Simulation summary

| formula | symmetry | functional | remark | net moment [μB per atom] |
|---|---|---|---|---|
| ScTi2N3 | C2/m | r²SCAN | - | 0.00 |
| PbZrO4 | I41/a | PBE0 | - | 0.00 |
| ScPt2In2 | P-3m1 | r2SCAN+rVV10 | - | 0.00 |
| Ca1 Ni3 Zn2 | Cmmm | r2SCAN+rVV10 | - | 0.00 |
| Sb1 Se4 Te1 | P2/m | r2SCAN+rVV10 | - | 0.00 |
| vanadium hemicarbide | P3̄m1 | r2SCAN+D4 | - | 0.00 |
| O2 P2 S6 Sr3 | P3̄ | HSE | - | 0.00 |
| Cu2 Mg1 S2 Se2 Si1 | C2 | r2SCANh | - | 0.00 |
| As14 Mo1 O24 | P1 | HSE | - | 0.00 |
| aluminium orthophosphate | I4̄ | r²SCAN | - | 0.00 |
| Br1 P1 Zn2 | I4̄2d | HSE | - | 0.00 |
| Lu2 N2 Pt1 | I4/mmm | r²SCAN | - | 0.00 |
| Cd1 Cu2 Pb1 Se1 Te3 | Cm | r2SCAN+rVV10 | - | 0.00 |
| Fe1 Ga1 Mn1 | Pnma | r²SCAN | - | 1.91 |
| Al5 La1 | P6/mmm | r²SCAN | - | 0.00 |
| ordered Hf₀.₅Zr₀.₅S₃ | Pm | rev-vdW-DF2 | - | 0.00 |
| BaCuP | P63/mmc | r²SCAN | - | 0.00 |
| Ba1 O8 Te3 | P4₂/m | r2SCAN+rVV10 | - | 0.00 |
| Sc2 Si1 | Pnma | GGA-PBEsol | - | 0.00 |
| Ca1 F6 Na1 Nd1 | P3 | r²SCAN | 4f moments left out | 0.00 |
| Cs2 Ge1 Te4 | Pnma | r²SCAN | - | 0.00 |
| CrB-type LaGa | - | r²SCAN | - | 0.04 |
| Ca3 Ga2 O6 | I4/mmm | r2SCAN+rVV10 | - | 0.00 |
| ErFe4Al8 | I4/mmm | r²SCAN | 4f moments left out | 0.54 |